Calculated properties

## Zr3Pt4Sb4 (I-42m), neutral Pt vacancy, 33-atom cell, from the pure elements
optB88-vdW results
remark: doubtful: it includes the strain energy of another functional's geometry
energy of formation: 2.1 eV